DFT results

With PET-OMat-S (machine-learned potential), we obtain for Ru2Co5 (R-3m) a single-crystal elastic constant C44 of 94.82 GPa, a ν$_{VRH}$ of 0.280, a polycrystalline longitudinal elastic wave velocity v$_l$ of 5.993 km/s, a transverse sound velocity v$_t$ of the polycrystalline aggregate of 3.311 km/s and a θ$_D$ from the mean sound velocity of 480.4 K.

Calculations on tetragonal MnRh$_5$Cu$_2$ (I4/mmm) with PET-OMat-S (machine-learned potential) yield a single-crystal elastic constant C44 of 134.3 GPa, a ν$_{VRH}$ of 0.274, a polycrystalline longitudinal elastic wave velocity v$_l$ of 5.217 km/s, a transverse sound velocity v$_t$ of the polycrystalline aggregate of 2.913 km/s and a θ$_D$ from the mean sound velocity of 406.9 K.

With PBEsol, we obtain for trigonal Ba$_3$As$_2$O$_2$Se$_6$ (P$\bar{3}$m1) a single-crystal elastic constant C44 of 12.15 GPa, a frequency of the highest optical mode at Γ in the computed cell of 795.3 cm-1, a ν$_{VRH}$ of 0.398, a polycrystalline longitudinal elastic wave velocity v$_l$ of 2.825 km/s, a transverse sound velocity v$_t$ of the polycrystalline aggregate of 1.162 km/s and a θ$_D$ from the mean sound velocity of 129.3 K.

With SevenNet-0+D3(BJ) (machine-learned potential), we obtain for rhombohedral K$_3$Ag$_3$Sb$_2$ (R$\bar{3}$m) a single-crystal elastic constant C44 of 6.70 GPa, a ν$_{VRH}$ of 0.334, a polycrystalline longitudinal elastic wave velocity v$_l$ of 2.673 km/s, a transverse sound velocity v$_t$ of the polycrystalline aggregate of 1.335 km/s and a θ$_D$ from the mean sound velocity of 144.3 K.

Calculations on tetragonal CaPd$_2$Au$_4$ (I4/mmm) with PET-MAD-S 1.6 (machine-learned potential) yield a single-crystal elastic constant C44 of 22.00 GPa, a ν$_{VRH}$ of 0.377, a polycrystalline longitudinal elastic wave velocity v$_l$ of 3.374 km/s, a transverse sound velocity v$_t$ of the polycrystalline aggregate of 1.501 km/s and a θ$_D$ from the mean sound velocity of 189.8 K.

With MACE-MPA-0 (machine-learned potential), we obtain for orthorhombic TiRuIrSn (Imm2) a single-crystal elastic constant C44 of 92.07 GPa, a ν$_{VRH}$ of 0.318, a polycrystalline longitudinal elastic wave velocity v$_l$ of 5.425 km/s, a transverse sound velocity v$_t$ of the polycrystalline aggregate of 2.804 km/s and a θ$_D$ from the mean sound velocity of 373.6 K.

With SevenNet-0 (machine-learned potential), we obtain for Fe4CoNi15 (P4/mmm) a single-crystal elastic constant C44 of 81.38 GPa and a ν$_{VRH}$ of 0.354.

With PBEsol, we obtain for tetragonal GaAl$_4$N$_2$P$_3$ (I$\bar{4}$m2) a single-crystal elastic constant C44 of 76.21 GPa, a ν$_{VRH}$ of 0.282, an empirical Vickers hardness estimate of 8.788 GPa, a polycrystalline longitudinal elastic wave velocity v$_l$ of 7.792 km/s, a transverse sound velocity v$_t$ of the polycrystalline aggregate of 4.292 km/s and a θ$_D$ from the mean sound velocity of 568.8 K.

Calculations on rhombohedral ZnInF$_6$ (R$\bar{3}$) with SevenNet-0 (machine-learned potential) yield a single-crystal elastic constant C44 of 15.49 GPa, a ν$_{VRH}$ of 0.058, a polycrystalline longitudinal elastic wave velocity v$_l$ of 2.666 km/s, a transverse sound velocity v$_t$ of the polycrystalline aggregate of 1.826 km/s and a θ$_D$ from the mean sound velocity of 238.1 K.

With MACE-MPA-0 (machine-learned potential), we obtain for tetragonal HfPd$_2$Au (P4/mmm) a single-crystal elastic constant C44 of 65.18 GPa and a ν$_{VRH}$ of 0.351.

With GFN1-xTB (tight binding), we obtain for Ga4Al3P7 (I-4m2) a single-crystal elastic constant C44 of 49.37 GPa, a ν$_{VRH}$ of 0.266 and an empirical Vickers hardness estimate of 5.796 GPa.

With PET-OMat-S (machine-learned potential), we obtain for tetragonal RhGa$_4$Al (I4/mcm) a single-crystal elastic constant C44 of 28.25 GPa, a frequency of the highest optical mode at Γ in the computed cell of 398.0 cm-1, a ν$_{VRH}$ of 0.280, a polycrystalline longitudinal elastic wave velocity v$_l$ of 4.755 km/s, a transverse sound velocity v$_t$ of the polycrystalline aggregate of 2.629 km/s and a θ$_D$ from the mean sound velocity of 339.1 K.

With PET-MAD-S 1.6+D3(BJ) (machine-learned potential), we obtain for Cd3HgS2Te2 (P3m1) a single-crystal elastic constant C44 of 10.91 GPa, a ν$_{VRH}$ of 0.371, a polycrystalline longitudinal elastic wave velocity v$_l$ of 3.348 km/s, a transverse sound velocity v$_t$ of the polycrystalline aggregate of 1.516 km/s and a θ$_D$ from the mean sound velocity of 164.4 K.

With MACE-MPA-0 (machine-learned potential), we obtain for K2ZrCl4Br2 (I4/m) a single-crystal elastic constant C44 of 5.25 GPa, a frequency of the highest optical mode at Γ in the computed cell of 285.4 cm-1, a ν$_{VRH}$ of 0.252, a polycrystalline longitudinal elastic wave velocity v$_l$ of 2.244 km/s, a transverse sound velocity v$_t$ of the polycrystalline aggregate of 1.291 km/s and a θ$_D$ from the mean sound velocity of 132.9 K.

Calculations on tetragonal Ba$_2$VS$_4$ (I4/mmm) with MACE-MPA-0 (machine-learned potential) yield a single-crystal elastic constant C44 of 24.46 GPa, a ν$_{VRH}$ of 0.308, a polycrystalline longitudinal elastic wave velocity v$_l$ of 4.621 km/s, a transverse sound velocity v$_t$ of the polycrystalline aggregate of 2.433 km/s and a θ$_D$ from the mean sound velocity of 277.4 K.

With PBEsol, we obtain for trigonal HgAs$_2$ (P$\bar{3}$m1) a single-crystal elastic constant C44 of 19.80 GPa, a ν$_{VRH}$ of 0.312, a polycrystalline longitudinal elastic wave velocity v$_l$ of 2.720 km/s, a transverse sound velocity v$_t$ of the polycrystalline aggregate of 1.423 km/s and a θ$_D$ from the mean sound velocity of 168.2 K.

With SevenNet-l3i5 (machine-learned potential), we obtain for tetragonal MnFeAl$_4$ (P4/mmm) a single-crystal elastic constant C44 of 98.51 GPa, a ν$_{VRH}$ of 0.333, a polycrystalline longitudinal elastic wave velocity v$_l$ of 6.802 km/s, a transverse sound velocity v$_t$ of the polycrystalline aggregate of 3.406 km/s and a θ$_D$ from the mean sound velocity of 484.0 K.

With MACE-MPA-0 (machine-learned potential), we obtain for TaNbCrRu (P4mm) a single-crystal elastic constant C44 of 70.06 GPa, a ν$_{VRH}$ of 0.335, a polycrystalline longitudinal elastic wave velocity v$_l$ of 5.701 km/s, a transverse sound velocity v$_t$ of the polycrystalline aggregate of 2.843 km/s and a θ$_D$ from the mean sound velocity of 381.6 K.

With r²SCAN, we obtain for tetragonal Y$_2$VAsO$_8$ (I$\bar{4}$m2) a single-crystal elastic constant C44 of 57.66 GPa, a ν$_{VRH}$ of 0.323, a polycrystalline longitudinal elastic wave velocity v$_l$ of 6.921 km/s, a transverse sound velocity v$_t$ of the polycrystalline aggregate of 3.537 km/s and a θ$_D$ from the mean sound velocity of 498.5 K.

Calculations on tetragonal ordered In$_{0.6}$Al$_{0.4}$As$_{0.2}$Sb$_{0.8}$ (I$\bar{4}$m2) with PET-MAD-S 1.6 (machine-learned potential) yield a single-crystal elastic constant C44 of 32.52 GPa, a ν$_{VRH}$ of 0.283, an empirical Vickers hardness estimate of 3.753 GPa, a polycrystalline longitudinal elastic wave velocity v$_l$ of 4.004 km/s, a transverse sound velocity v$_t$ of the polycrystalline aggregate of 2.203 km/s and a θ$_D$ from the mean sound velocity of 232.4 K.

Calculations on ZrCuAl (P-62m) with EAM (force field) (remark: doubtful: it relaxed to a cell whose proportions differ from the given one's by over 8%) yield a single-crystal elastic constant C44 of 48.20 GPa, a ν$_{VRH}$ of 0.373, a polycrystalline longitudinal elastic wave velocity v$_l$ of 5.144 km/s, a transverse sound velocity v$_t$ of the polycrystalline aggregate of 2.315 km/s and a θ$_D$ from the mean sound velocity of 305.5 K.

Calculations on tetragonal RuCuAl$_3$ (I4mm) with MACE-MPA-0 (machine-learned potential) yield a single-crystal elastic constant C44 of 89.26 GPa, a ν$_{VRH}$ of 0.292, a polycrystalline longitudinal elastic wave velocity v$_l$ of 6.506 km/s, a transverse sound velocity v$_t$ of the polycrystalline aggregate of 3.527 km/s and a θ$_D$ from the mean sound velocity of 491.0 K.

With SevenNet-0 (machine-learned potential), we obtain for trigonal TaCrN (P31m) a single-crystal elastic constant C44 of 85.21 GPa, a ν$_{VRH}$ of 0.379, a polycrystalline longitudinal elastic wave velocity v$_l$ of 5.600 km/s, a transverse sound velocity v$_t$ of the polycrystalline aggregate of 2.475 km/s and a θ$_D$ from the mean sound velocity of 366.8 K.

Calculations on AgCu2Al4 (I4mm) with EAM (force field) yield a single-crystal elastic constant C44 of 49.26 GPa, a ν$_{VRH}$ of 0.347, a polycrystalline longitudinal elastic wave velocity v$_l$ of 5.428 km/s, a transverse sound velocity v$_t$ of the polycrystalline aggregate of 2.626 km/s and a θ$_D$ from the mean sound velocity of 352.8 K.